First-principles data

Compound, Case, Theory, Remark, Result
low-density a-InGaZnO4 (ρ = 5.53 g/cm³), "O atom (bonded to 1 In, 2 Ga and 1 Zn at 1.92 to 2.28 Å), defect-free, melt-quenched sample 2", LAK on r2SCAN geometries, such values missed their lab check; a learned potential made the glass, C_Q (e²qQ/h) of ¹⁷O 1.90 MHz
"SiO2(101) (α-cristobalite, 4.9 single silanols/nm²)", "band of the Mo-O stretch of O bonded to Mo (one mode per cell) at the reacting site after the step O-H* + MoOCl4 → O-MoOCl3* + HCl, cell covering 1.6 square nanometres", GGA-PBEsol, the product may have lower forms, average interatomic distance in the bonds that stretch 1.658 Å